DFT results

At the HSE06 level, nickel at the magnesium position (Ni(Mg)) in MgO (space group Fm3̄m, no. 225) (net charge +2 e) shows an isotropic on-site force constant of Ni of 32.5 eV/Å².
According to PBEsol, Ni on C's site in C (space group Fd-3m) (charge -1, 3 unpaired electrons) (remark: its small supercell probably lowers the symmetry; from a small supercell, whose images affect the defect strongly) has a Ni self-force constant along the softest principal axis of 35.4 eV/Å², an intermediate principal on-site spring constant k_mid of nickel of 35.4 eV/Å² and an on-site force constant of Ni along the stiffest direction of 35.6 eV/Å².